Calculated properties

| crystal | case | functional | remark | result |
|---|---|---|---|---|
| polar orthorhombic (Pca21) ZrO2 with Ce on 6.25% of the cation sites, with the dopants filling adjacent cation planes in turn, normal to the polar phase's c axis | stress-free, Zr30Ce2O64 cell, uniform polarization reversal with the polar and spacer layers swapping roles | HSE06 on r2SCAN+rVV10 geometries | - | computed bandgap energy (at the transition state) 4.1 eV |
| GaN, layered hexagonal, buckling suppressed by constraint, Sb dopant on 4.17% of cation sites | zero stress, one Ga46Sb2N48 special quasirandom structure (SQS) | HSE06 on r2SCAN+rVV10 geometries | this method missed its lab check | computed bandgap energy (counting any defect levels) 1.2 eV |
| Ti-doped t-HfO2 (P42/nmc, 12.5% Ti on cation sites) | film constrained in plane to the (001) net of the polar phase, biaxially strained by 0%, own lowest-energy orientation, alloy modeled by one Hf28Ti4O64 SQS | HSE06 on r2SCAN+rVV10 geometries | not checked against measurements; the tetragonal cell is distorted, and is tetragonal only on average | computed bandgap energy (counting any defect levels) 5.0 eV |
| polar o-HfO2 with 3.12% of the cations replaced by Ba and 1.56% of the O sites left vacant as compensation | (111) thin film under +3% biaxial strain, one quasirandom Hf31BaO63 supercell | HSE06 on r2SCAN+rVV10 geometries | not checked against measurements | computed bandgap energy (counting any defect levels) 5.6 eV |
| Ca-doped antipolar orthorhombic Pbca Hf0.5Zr0.5O2 with 3.12% Ca on the cation sites and 1.56% charge-compensating O vacancies on the O sites | film constrained in plane to the (001) net of the polar phase, biaxially strained by +3%, own lowest-energy orientation, alloy modeled by one Zr16Hf15CaO63 SQS | HSE06 on r2SCAN+rVV10 geometries | not checked against measurements | computed bandgap energy (counting any defect levels) 5.5 eV |
| rock-salt phase of Al0.67Sc0.33N containing 4.17 at.% Ca (cation basis) and 4.17 at.% O (anion basis) | zero stress, one Al30Sc16Ca2N46O2 special quasirandom structure (SQS) | HSE06 on r2SCAN+rVV10 geometries | this method missed its lab check | computed bandgap energy (counting any defect levels) 2.6 eV |
| polar o-HfO2 with 12.5% of the cations replaced by Gd and 3.12% of the O sites left vacant as compensation | zero external stress, single Hf28Gd4O62 SQS cell, concerted ferroelectric switching by O migration across the cation layers via Pbcm | HSE06 on r2SCAN+rVV10 geometries | 4f levels left out | computed bandgap energy (at the transition state) 4.8 eV |
| monoclinic Hf0.5Zr0.5O2, space group P21/c, doped with scandium (12.5% of cation sites) and containing 3.12% compensating oxygen vacancies | film constrained in plane to the (001) net of the polar phase, biaxially strained by -2%, own lowest-energy orientation, alloy modeled by one Hf14Zr14Sc4O62 SQS | r²SCAN | not checked against measurements | computed bandgap energy (counting any defect levels) 4.0 eV |